Simulation summary

According to PET-OMat-S (machine-learned potential), monoclinic GaAl$_{3}$PBi$_{3}$ [Cm] has a V/N of 29.9 Å^3/atom.

At the r2SCAN+SOC level, TaNbC [P31m] shows a V/N of 13.9 Å^3/atom.

At the GGA-PBEsol level, tetragonal AlZnBO$_{4}$ [I-4] shows a V/N of 10.1 Å^3/atom.

According to BEEF-vdW, trigonal AlZnNiZr [P-3m1] has a V/N of 16.0 Å^3/atom.